Computed values

| compound | symmetry | system | theory | remark | result |
|---|---|---|---|---|---|
| Co4Cu2NiPt | No. 10 | superlattice period 1 + 1 | DFT (r2SCAN) | - | DOS near E_F (about ±0.4 eV) 0.888 states/eV per atom; spin polarization near E_F -68.74 %; max. atomic spin moment m_s 1.981 μB |
| Ge4NbTi2Zr | No. 10 | superlattice period 2 + 2 | DFT-PBE | - | DOS near E_F (about ±0.4 eV) 0.521 states/eV per atom |
| V2GaP | P63/mmc | - | DFT-PBE | - | DOS near E_F (about ±0.4 eV) 0.632 states/eV per atom |
| Fe2NbRu2Sc2Ta | No. 99 | superlattice period 1 + 1 | DFT (r2SCAN) | - | DOS near E_F (about ±0.4 eV) 0.408 states/eV per atom; spin polarization near E_F 24.63 %; max. atomic spin moment m_s 1.021 μB |
| MoRe6W | No. 187 | superlattice period 1 + 1 | DFT-PBEsol | - | DOS near E_F (about ±0.4 eV) 0.979 states/eV per atom |
| Ti4Si2PbGe | Pmmm | 1 + 1 superlattice | PBEsol+SOC | doubtful: the cell's symmetry or starting geometry may have kept it from a lower structure | DOS near E_F (about ±0.4 eV) 0.742 states/eV per atom |
| RuIr | P4/mmm | 1 + 1 superlattice | DFT-PBE | - | DOS near E_F (about ±0.4 eV) 0.967 states/eV per atom; direction-averaged Drude plasma frequency 9.710 eV; ω_p (basal plane) 9.771 eV; c-axis unscreened plasma energy 9.585 eV; (ρλ)_avg over directions 3.990 10⁻¹⁶ Ω m²; basal-plane resistivity scaling figure of merit (ρ_0λ) 3.918 10⁻¹⁶ Ω m² |
| Ag4GeLi2Sn | No. 123 | superlattice period 1 + 1 | vdW-DF-C09 | - | DOS near E_F (about ±0.4 eV) 0.227 states/eV per atom |